1. Nb2GeC MAX phase: r2SCAN states at the Fermi level per eV per atom of its element (Nb 4d) 0.46, states at the Fermi level per eV per atom of its element (Ge 4s) 0.029, states at the Fermi level per eV per atom of its element (Ge 4p) 0.23, states at the Fermi level per eV per atom of its element (C 2p) 0.090
2. tetragonal ThRh2Ge2 (I4/mmm, tetragonal): r2SCAN states at the Fermi level per eV per atom of its element (Th 6d) 0.75, states at the Fermi level per eV per atom of its element (Th 5f) 0.26, states at the Fermi level per eV per atom of its element (Rh 4d) 0.76, states at the Fermi level per eV per atom of its element (Ge 4s) 0.019, states at the Fermi level per eV per atom of its element (Ge 4p) 0.27
3. orthorhombic Sc6RhCu2 (Immm, orthorhombic): r2SCAN states at the Fermi level per eV per atom of its element (Sc 3d) 0.82, states at the Fermi level per eV per atom of its element (Rh 4d) 0.13, states at the Fermi level per eV per atom of its element (Cu 3d) 0.089
4. monoclinic Ag2TaBr8 (P2/m, monoclinic): r2SCAN+rVV10 states at the Fermi level per eV per atom of its element (Ag 4d) 0.22, states at the Fermi level per eV per atom of its element (Ta 5d) 0.028, states at the Fermi level per eV per atom of its element (Br 4p) 0.13
5. Y2CoRhGa (Imm2): r2SCAN states at the Fermi level per eV per atom of its element (Y 4d) 0.49, states at the Fermi level per eV per atom of its element (Co 3d) 0.53, states at the Fermi level per eV per atom of its element (Rh 4d) 0.34, states at the Fermi level per eV per atom of its element (Ga 4s) 0.026, states at the Fermi level per eV per atom of its element (Ga 4p) 0.58
6. trigonal Ta2NbTe2Se4 (P3m1, trigonal): r2SCAN+rVV10 states at the Fermi level per eV per atom of its element (Ta 5d) 0.92, states at the Fermi level per eV per atom of its element (Nb 4d) 0.77, states at the Fermi level per eV per atom of its element (Te 5s) 0.003, states at the Fermi level per eV per atom of its element (Te 5p) 0.35, states at the Fermi level per eV per atom of its element (Se 4p) 0.11
7. rock-salt CeS: r2SCAN states at the Fermi level per eV per atom of its element (Ce 5d) 0.75, states at the Fermi level per eV per atom of its element (Ce 4f) 0.84, states at the Fermi level per eV per atom of its element (S 3p) 0.039
8. ScCr6Ge6 (Amm2): r2SCAN states at the Fermi level per eV per atom of its element (Sc 3d) 0.41, states at the Fermi level per eV per atom of its element (Cr 3d) 0.40, states at the Fermi level per eV per atom of its element (Ge 4s) 0.017, states at the Fermi level per eV per atom of its element (Ge 4p) 0.099
9. hexagonal CaScAu2Si2 (P-6m2, hexagonal): r2SCAN states at the Fermi level per eV per atom of its element (Ca 3d) 0.40, states at the Fermi level per eV per atom of its element (Sc 3d) 0.74, states at the Fermi level per eV per atom of its element (Au 5d) 0.065, states at the Fermi level per eV per atom of its element (Si 3p) 0.33
10. orthorhombic Ni6GaB2 (Immm, orthorhombic): r2SCAN states at the Fermi level per eV per atom of its element (Ni 3d) 0.45, states at the Fermi level per eV per atom of its element (Ga 4s) 0.036, states at the Fermi level per eV per atom of its element (Ga 4p) 0.19, states at the Fermi level per eV per atom of its element (B 2p) 0.20
11. monoclinic Fe8Co2Ge (C2/m, monoclinic): r2SCAN states at the Fermi level per eV per atom of its element (Fe 3d) 0.46, states at the Fermi level per eV per atom of its element (Co 3d) 0.29, states at the Fermi level per eV per atom of its element (Ge 4s) 0.066, states at the Fermi level per eV per atom of its element (Ge 4p) 0.25
12. Zr3Pd12Ag (P4/mmm): r2SCAN states at the Fermi level per eV per atom of its element (Zr 4d) 0.27, states at the Fermi level per eV per atom of its element (Pd 4d) 0.18, states at the Fermi level per eV per atom of its element (Ag 4d) 0.11
13. PdAuZn (I4mm): r2SCAN states at the Fermi level per eV per atom of its element (Pd 4d) 0.26, states at the Fermi level per eV per atom of its element (Au 5d) 0.070, states at the Fermi level per eV per atom of its element (Zn 3d) 0.008
14. monoclinic La2Rh2Sn3 (C2/m, monoclinic): r2SCAN states at the Fermi level per eV per atom of its element (La 5d) 0.84, states at the Fermi level per eV per atom of its element (La 4f) 0.080, states at the Fermi level per eV per atom of its element (Rh 4d) 0.43, states at the Fermi level per eV per atom of its element (Sn 5s) 0.048, states at the Fermi level per eV per atom of its element (Sn 5p) 0.39
15. Y7Ir3 (P63mc): r2SCAN states at the Fermi level per eV per atom of its element (Y 4d) 0.65, states at the Fermi level per eV per atom of its element (Ir 5d) 0.15
16. orthorhombic CrRh4Zn3 (Pmmm, orthorhombic): r2SCAN states at the Fermi level per eV per atom of its element (Cr 3d) 0.85, states at the Fermi level per eV per atom of its element (Rh 4d) 0.67, states at the Fermi level per eV per atom of its element (Zn 3d) 0.020
17. Hf3Ir5 (Cmmm): r2SCAN states at the Fermi level per eV per atom of its element (Hf 5d) 0.23, states at the Fermi level per eV per atom of its element (Ir 5d) 0.46
18. rhombohedral Ta3C (R-3m, rhombohedral): r2SCAN states at the Fermi level per eV per atom of its element (Ta 5d) 0.47, states at the Fermi level per eV per atom of its element (C 2p) 0.072
19. orthorhombic Y4AuGe8 (Pmm2, orthorhombic): r2SCAN states at the Fermi level per eV per atom of its element (Y 4d) 0.39, states at the Fermi level per eV per atom of its element (Au 5d) 0.054, states at the Fermi level per eV per atom of its element (Ge 4s) 0.021, states at the Fermi level per eV per atom of its element (Ge 4p) 0.21
20. CuMnGaTe4 (P4122): r2SCAN+rVV10 states at the Fermi level per eV per atom of its element (Cu 3d) 0.13, states at the Fermi level per eV per atom of its element (Mn 3d) 0.19, states at the Fermi level per eV per atom of its element (Ga 4s) 0.010, states at the Fermi level per eV per atom of its element (Ga 4p) 0.057, states at the Fermi level per eV per atom of its element (Te 5s) 0.009, states at the Fermi level per eV per atom of its element (Te 5p) 0.30
21. L12 Cu3Ag (Pm-3m, cubic): r2SCAN states at the Fermi level per eV per atom of its element (Cu 3d) 0.088, states at the Fermi level per eV per atom of its element (Ag 4d) 0.065
22. tetragonal Sc5Co2Te (I4/mcm, tetragonal): r2SCAN states at the Fermi level per eV per atom of its element (Sc 3d) 0.62, states at the Fermi level per eV per atom of its element (Co 3d) 0.59, states at the Fermi level per eV per atom of its element (Te 5s) 0.005, states at the Fermi level per eV per atom of its element (Te 5p) 0.057
23. tetragonal ZrTa2Nb3 (P4/mmm, tetragonal): r2SCAN states at the Fermi level per eV per atom of its element (Zr 4d) 1.45, states at the Fermi level per eV per atom of its element (Ta 5d) 1.14, states at the Fermi level per eV per atom of its element (Nb 4d) 1.37
24. Ca3Ga2 (C2/c): r2SCAN states at the Fermi level per eV per atom of its element (Ca 3d) 0.40, states at the Fermi level per eV per atom of its element (Ga 4s) 0.028, states at the Fermi level per eV per atom of its element (Ga 4p) 0.67
25. monoclinic Ti6ON5 (C2/m, monoclinic): r2SCAN states at the Fermi level per eV per atom of its element (Ti 3d) 0.85, states at the Fermi level per eV per atom of its element (O 2p) 0.10, states at the Fermi level per eV per atom of its element (N 2p) 0.11
26. SrFeO3 (C2/m): r2SCAN+U states at the Fermi level per eV per atom of its element (Sr 4d) 0.005, states at the Fermi level per eV per atom of its element (Fe 3d) 0.072, states at the Fermi level per eV per atom of its element (O 2p) 0.078
27. trigonal Sc2MgPd3 (P-3m1, trigonal): r2SCAN states at the Fermi level per eV per atom of its element (Sc 3d) 0.70, states at the Fermi level per eV per atom of its element (Pd 4d) 0.16
28. orthorhombic Mg6InGa5 (Immm, orthorhombic): r2SCAN states at the Fermi level per eV per atom of its element (In 5s) 0.090, states at the Fermi level per eV per atom of its element (In 5p) 0.39, states at the Fermi level per eV per atom of its element (Ga 4s) 0.087, states at the Fermi level per eV per atom of its element (Ga 4p) 0.41
29. tetragonal La2CuBi4 (P-4m2, tetragonal): r2SCAN+rVV10 states at the Fermi level per eV per atom of its element (La 5d) 0.31, states at the Fermi level per eV per atom of its element (La 4f) 0.10, states at the Fermi level per eV per atom of its element (Cu 3d) 0.13, states at the Fermi level per eV per atom of its element (Bi 6s) 0.022, states at the Fermi level per eV per atom of its element (Bi 6p) 0.46
30. trigonal Nb3Mn8Ga (P3m1, trigonal): r2SCAN states at the Fermi level per eV per atom of its element (Nb 4d) 0.94, states at the Fermi level per eV per atom of its element (Mn 3d) 0.62, states at the Fermi level per eV per atom of its element (Ga 4s) 0.022, states at the Fermi level per eV per atom of its element (Ga 4p) 0.18
31. hexagonal YAlGe (P-6m2, hexagonal): r2SCAN states at the Fermi level per eV per atom of its element (Y 4d) 0.22, states at the Fermi level per eV per atom of its element (Al 3p) 0.10, states at the Fermi level per eV per atom of its element (Ge 4s) 0.040, states at the Fermi level per eV per atom of its element (Ge 4p) 0.046
32. trigonal Cs3Cu2MnBr8 (P-3m1, trigonal): r2SCAN+U+rVV10 states at the Fermi level per eV per atom of its element (Cu 3d) 1.42, states at the Fermi level per eV per atom of its element (Mn 3d) 0.18, states at the Fermi level per eV per atom of its element (Br 4p) 0.30